DFT results

Within r²SCAN+rVV10, NaMg4Ag3Sb4 in P-43m is found to have a bulk modulus of 55 GPa.
monoclinic Cu$_8$AlGe in P2$_1$ (wavelength: 633, thickness: 10) was studied in r2SCAN meta-GGA, where its mean absorption of a small sphere in water from 400 to 700 nm equals 14.7 μm² per μm³, its mean absorption of a small sphere in water from 700 to 1350 nm equals 3.5 μm² per μm³ and its mean ε2 of the transitions between bands from 800 to 2500 nm equals 55.4.